First-principles data

cubic LaKCsFrI6 (space group F-43m) was studied in r2SCAN, where its volume equals 54 Å³/atom.